Computed values

We ran DFT-LDA on a neutral tellurium monovacancy (V_Te) in rock-salt PbTe in Fm-3m, #225 (32-atom cell, Pb-rich) (remark: doubtful: it includes the strain energy of another functional's geometry) and found that its defect formation energy is 1.55 eV. When a neutral sulfur-on-selenium antisite (S_Se) (next to 4 Zn) in ordered Hg0.5Zn0.5S0.5Se0.5 in P3m1, #156 (32-atom cell, from the pure elements) is calculated with PET-MAD-S 1.6+D3(BJ) (machine-learned potential), the defect formation energy is -0.28 eV. When a neutral silicon-on-vanadium antisite (Si_V) in A15 V3Si in Pm-3n, #223 (32-atom cell, Si-rich) is calculated with AM05 (remark: doubtful: it includes the strain energy of another functional's geometry), the defect formation energy is -1.01 eV. We ran GGA-PBEsol on a neutral tantalum monovacancy (V_Ta) (site 1 of 2) in Ta3TiC4 in Cmmm, #65 (32-atom cell, from the pure elements) and found that its defect formation energy is 5.27 eV.